SrRhCoO6 (P312), neutral Sr interstitial, 27-atom cell / r2SCAN / maximum host-atom displacement: 0.418 Å
tetragonal yttrium iron carbide (YFeC) (P4₂/mmc), point defect Mn_Fe, 1 in every 8 substituted / HSE06 / N(E) within ~0.4 eV of E_F: 0.269 states/eV per atom / spin polarization ratio near the Fermi energy: -0.63 % / total spin moment per cell: 23.75 μ_B / maximum local spin moment: 3.625 μ_B
orthorhombic niobium gallium carbide (Nb₃GaC) (Cmcm), point defect Ti_Nb (14-fold site), 1 in every 18 substituted / PET-OMat-S (machine-learned potential) / substitution energy E_sub: -0.40 eV
4H-Ge (P63/mmc), Pd substituting for Ge (site 2 of 2), 1 in 32 / r²SCAN+D3(BJ)-ATM (remark: doubtful: it includes the strain energy of another functional's geometry) / substitution energy E_sub: 0.68 eV
orthorhombic intermetallic PdAu₂Al₆ (Immm) / r²SCAN+rVV10 / N(E) within ~0.2 eV of E_F: 0.311 states/eV per atom
orthorhombic Ga1 Hf3 Mn1 Sb2 Zr2 (Amm2) / HISS / volume per atom: 21.5 Å³/atom
cubic intermetallic ZrNbMn₂ (Fm3̄m) / LDA / N(E) within ~0.2 eV of E_F: 0.927 states/eV per atom / Fermi velocity averaged over the Fermi surface: 3.552 10⁵ m/s / spin polarization ratio near the Fermi energy: -8.13 % / maximum local spin moment: 0.159 μ_B
CsAgAu2Se2 (C2/m), neutral Au-on-Ag antisite, 36-atom cell / MS-PBEl / theoretical largest eigenvalue gap in the neighborhood of the Fermi level: 1.748 eV / theoretical HOMO-LUMO energy gap ΔE_HL: 1.748 eV
orthorhombic niobium tungsten ruthenium oxide (Nb₂WRuO₈) (Cmmm) / PBEsol / incompressibility: 263 GPa
In2Ga2AlN5 (Cm), neutral O interstitial, 30-atom cell, from the pure elements / vdW-DF-cx (remark: doubtful: it includes the strain energy of another functional's geometry) / formation energy E_f: 0.63 eV
monoclinic Au6 Ba3 Cd2 Mg3 Zn1 (C2) / LDA (remark: doubtful: it includes the strain energy of another functional's geometry) / E_form: -0.51 eV per atom
monoclinic ordered ZrSe₁.₅Te₀.₅ (C2/m), two-dimensional (2D) nanosheet, 1 ML / MS-B86bl / EA: 4.87 eV
orthorhombic Li2 Pb1 S2 Se1 (Cmc2₁) / MN12-SX / theoretical band gap: 2.21 eV
tetragonal calcium iron boride (CaFeB) (P4/nmm), point defect V_Ca⁰, cell size N_atoms = 24 / HSE06 / N(E) within ~0.4 eV of E_F: 0.287 states/eV per atom / spin polarization ratio near the Fermi energy: -4.03 % / total spin moment per cell: 10.73 μ_B / maximum local spin moment: 1.848 μ_B
tetragonal intermetallic HfTi₂Ga₂(1 0 0) slab (P4/mbm), film thickness 10.8 Å / r2SCAN / theoretical band gap: 0.00 eV
orthorhombic scandium titanium oxide (Sc₂TiO₅) (Cmcm) / rigid-ion Morse (force field) / volume per atom: 12.7 Å³/atom
rhombohedral ordered In₀.₅Ga₀.₅F₃ (R3̄) / PBEsol / modulus of rigidity (Hill average): 30.24 GPa / aggregate Young's modulus Y (VRH): 65.25 GPa / elastic stiffness constant C11: 56.95 GPa / elastic stiffness constant C12: -13.99 GPa / elastic stiffness constant C13: 24.89 GPa
monoclinic C1 Ge2 Si9 (Cm) / HSE06 / theoretical largest eigenvalue gap in the neighborhood of the Fermi level: 0.944 eV / theoretical HOMO-LUMO energy gap ΔE_HL: 0.944 eV
orthorhombic intermetallic TaVCo₁₀Cu₄ (Cmmm) / PET-OMat-S (machine-learned potential) / E_form: 0.02 eV per atom
Zr5FePt2 (Pbam), (010) surface, 10.3 Å film / r²SCAN+rVV10 / work function: 3.61 eV
tetragonal ordered K₀.₅Na₀.₅TaO₃ (P4/mmm) / HSE06 / density: 6.928 g cm⁻³ / avg. NN distance r_NN: 2.145 Å / unit cell dimension a: 5.607 Å / c lattice constant: 3.964 Å / mean separation ⟨d⟩ between tantalum and its 6 closest neighbors: 1.982 Å
cubic Ba2 Mn1 O6 Po1 (Fm3̄m), point defect Mn_Po⁰, cell size N_atoms = 40 / r²SCAN0 (remark: not the ground state) / total spin moment per cell: 15 μ_B / maximum local spin moment: 4.040 μ_B
monoclinic Mn2 Na3 O6 Sb1 (C2/m), point defect V_Sb⁰, cell size N_atoms = 48 / r2SCAN / total spin moment per cell: 1 μ_B / maximum local spin moment: 4.379 μ_B
monoclinic Co3 Ni1 S1 Se7 (Cm) / HSE06 (remark: doubtful: it includes the strain energy of another functional's geometry) / energy relative to the composition-weighted average of Co₃NiSe₈ and Co₃NiS₈ in their C2/m forms: 2.303 meV per atom